{"formula": "Ca2PbO4", "sg": "Pbam", "case": "(010) surface, 14.9 Å film", "xc": "PBE+D3", "E_vac − E_CBM [eV]": 3.41}